Computed values

With DFT-r2SCAN, we obtain for SnGeSi5C5 (Cm, monoclinic) (under biaxial strain of -1% in the (001) plane) a volume of 16.5 Å³/atom.